r²SCAN predicts that the 91 O atoms in non-crystalline In–Ga–Zn oxide with [In]:[Ga]:[Zn] = 2:1:2 (defect-free, quenched sample 1) (remark: not checked against measurements; a learned potential made the glass) has a SD over atoms of the O 1s chemical shift (initial state) of 0.31 eV, a most negative O 1s core-level binding-energy shift from the average (initial-state approximation) of -0.81 eV and a most positive initial-state O 1s chemical shift from the average binding energy of these oxygen atoms of 1.14 eV.